First-principles data

formula & symmetry & functional & energy of the lowest competing structure found in a search relative to this crystal (both relaxed with a machine-learning potential, not DFT) [meV/atom] \\
\hline
BaZr₄N₅ & C2/m & a learned potential & -111 \\